Simulation summary

tetragonal MgSr2TeO6 | a calculation of effective masses (r2SCAN on HSE06's structure, without spin-orbit coupling) | mean hole mass 1.92 mₑ | density-of-states mass of the electrons 0.44 mₑ | electron mass in the lightest direction 0.42 mₑ | electron mass in the heaviest direction 0.47 mₑ | electrons' distance to the next band at their edge 2.52 eV | density-of-states mass of the holes 7.27 mₑ
BeLi2SiTe4 [I-4, no. 82] | r2SCAN, averaged at 300 K | mean hole mass 0.55 mₑ